At the TM level, monoclinic Y6C2PS3 (space group C2/m) (remark: doubtful: it includes the strain energy of another functional's geometry) shows an E_f of -1.6 eV per atom.
At the PBEsol level, the (10-10) surface of BaTiV2O8 (space group P-3m1) (14.3 Å film) shows an E_surf of 1.1 J/m2.
According to PET-MAD-S 1.6 (machine-learned potential), monoclinic Pb3S2Se (space group C2/c) (remark: without LO-TO splitting) has an ω_max(Γ) of 209 cm^-1.
According to r²SCAN, rhombohedral Mg8ScPt6 (space group R-3) has a density of states N(E) averaged over approximately E_F ± 0.4 eV of 0.374 states/eV per atom.
According to LDA, a (100)-oriented surface of tetragonal Mg2Rh2Al (space group P4/mbm) (film thickness 6.3 Å) has a work function of 4.1 eV.
At the r²SCAN level, a (100)-oriented surface of orthorhombic SrCo2GeN (space group Cmcm) (film thickness 3.9 Å) shows an E_surf of 1.4 J/m2.
According to LDA, W substituting for Sb (site 2 of 2) in GeSb2Te4 (space group R3m) (1 in 8) (remark: doubtful: the moment doesn't fit the electron count, so bands are partly filled on this k-mesh) has a theoretical energy separation between the highest filled and lowest empty states of 0.000 eV.
At the LDA level, the (10-10) surface of CsMgI3 (space group P63/mmc) (7.0 Å film) shows a VBM depth below vacuum of 5.5 eV.